{"compound": "cobalt aluminide", "space_group": "#198", "method": "r2SCAN", "density [g/cm³]": 6.066, "mean distance to the nearest neighbour [Å]": 2.356, "lattice constant a [Å]": 4.548, "mean distance from the Co site to its 13 nearest neighbours [Å]": 2.603, "experimental value": "CoAl (Pm-3m): density 6.04 g/cm³ (given as specific gravity)"}
{"compound": "Sr₂Au", "space_group": "#225", "method": "r2SCAN", "density [g/cm³]": 5.566, "mean distance to the nearest neighbour [Å]": 3.304, "lattice constant a [Å]": 7.630, "mean distance from the Sr site to its 4 nearest neighbours [Å]": 3.304}
{"compound": "NaBaScWO₆", "space_group": "#216", "method": "r2SCAN", "density [g/cm³]": 6.133, "mean distance to the nearest neighbour [Å]": 2.131, "lattice constant a [Å]": 8.069, "mean distance from the Sc site to its 6 nearest neighbours [Å]": 2.106}
{"compound": "BaAl4GeSi2", "space_group": "P4/mmm", "method": "PBEsol", "density [g/cm³]": 3.691, "mean distance to the nearest neighbour [Å]": 2.656, "lattice constant a [Å]": 4.069, "lattice constant c [Å]": 10.16, "mean distance from the Al site to its 4 nearest neighbours [Å]": 2.605}